First-principles data

We ran r²SCAN+SOC on Pd₃Ru (space group Pm3̄m, no. 221) (cell parameters taken from FePd₃) and found that its D(E) averaged from about 0.2 eV below to about 0.2 eV above EF is 1.427 states/eV per atom. When NiCo₂W (space group P4/mmm, no. 123) is calculated with HSE06 (remark: doubtful: the average over energy may be far from the value at the Fermi level itself, and can even change the other way), the D(E) averaged from about 0.2 eV below to about 0.2 eV above EF is 0.221 states/eV per atom. We ran r2SCAN on SnSi4C (space group Imm2) (-1.2% biaxial strain in the (001) plane) and found that its D(E) averaged from about 0.2 eV below to about 0.2 eV above EF is 0.157 states/eV per atom, its E(ε) − E(0) is 3.190 meV/atom and its average of the two in-plane principal stresses (tension taken as positive) is -2.074 GPa. When Mg2AlSi2 (space group Immm) is calculated with GAM (remark: doubtful: it relaxed to a cell whose proportions differ from the given one's by over 8%), the D(E) averaged from about 0.2 eV below to about 0.2 eV above EF is 0.345 states/eV per atom. When Bi₂Hf₆As (space group P6̄2m, no. 189) (cell parameters taken from Hf₆Sb₂As) is calculated with r²SCAN+SOC, the D(E) averaged from about 0.2 eV below to about 0.2 eV above EF is 0.650 states/eV per atom. We ran MS2 on iron tetraboride (space group Pnnm, no. 58) (under uniaxial strain of +2% in the [010] direction) and found that its D(E) averaged from about 0.2 eV below to about 0.2 eV above EF is 0.287 states/eV per atom. When NbW4 (space group I4/m) is calculated with MS-B86bl, the D(E) averaged from about 0.2 eV below to about 0.2 eV above EF is 0.383 states/eV per atom. We ran PBEsol on Cr₂W₃Ta₃ (space group Immm, no. 71) (cell parameters taken from Ta₃W₃Mo₂) and found that its D(E) averaged from about 0.2 eV below to about 0.2 eV above EF is 0.595 states/eV per atom. We ran r2SCAN on Ge₂SiC₂ (space group Ima2, no. 46) and found that its D(E) averaged from about 0.2 eV below to about 0.2 eV above EF is 0.300 states/eV per atom. When IrPtGeSi (space group Pm, no. 6) is calculated with r²SCAN+rVV10, the D(E) averaged from about 0.2 eV below to about 0.2 eV above EF is 0.139 states/eV per atom. We ran HSE06 on AlGaRh₂Ti₂ (space group P6̄m2, no. 187) and found that its D(E) averaged from about 0.2 eV below to about 0.2 eV above EF is 0.474 states/eV per atom. When Nb5Ni (space group Cmmm) (+2% uniaxial strain along [001]) is calculated with WC, the D(E) averaged from about 0.2 eV below to about 0.2 eV above EF is 1.032 states/eV per atom. We ran SCAN+rVV10 on FePt4Zn (space group P4/mmm) (-3% biaxial strain in the (001) plane) and found that its D(E) averaged from about 0.2 eV below to about 0.2 eV above EF is 0.472 states/eV per atom, its spin polarisation in the vicinity of the Fermi level is -21.31 %, its maximum site-projected spin moment is 3.217 μ_B, its E(ε) − E(0) is 30.33 meV/atom and its average of the two in-plane principal stresses (tension taken as positive) is -12.56 GPa. We ran HSE12s on SnAgSb (space group P3m1, no. 156) (biaxially strained by +1% in the (0001) plane, cell otherwise fixed) and found that its D(E) averaged from about 0.2 eV below to about 0.2 eV above EF is 0.363 states/eV per atom and its ⟨vF⟩ is 8.775 10⁵ m/s. We ran PBEsol on CaNi4In2Sn (space group R-3m) and found that its D(E) averaged from about 0.2 eV below to about 0.2 eV above EF is 0.529 states/eV per atom. We ran HSE06 on RuN₄ (space group P1̄, no. 2) and found that its D(E) averaged from about 0.2 eV below to about 0.2 eV above EF is 0.017 states/eV per atom.